Simulation summary

According to HSE06, rhenium on the indium site (ReIn) in bixbyite diindium trioxide (In site in a shell of 6 O, mean radius 2.18 Å, charge states +2 and +1 with net moments of 2 μB and 3 μB respectively, the +2 state being metastable) (remark: the host also self-traps holes; from an extrapolated curve; such barriers missed their lab check, and real ones can be far lower) has a ΔEb for hole capture, q = +1 (classical, from potential energy curves along the configuration coordinate) of 0.26 eV.
According to rev-vdW-DF2, ScI3 adsorbed on Al/Sc-terminated Al3Sc(111) precovered with 10.3 H per nm² (1.16 nm² cell) has a shortest interfacial Sc–Al bond, adsorbate Sc to surface Al of 2.92 Å, a shortest interfacial I–Sc bond, adsorbate I to surface Sc of 3.03 Å and a r_max(Sc–I), adsorbate-internal bonds of 2.81 Å.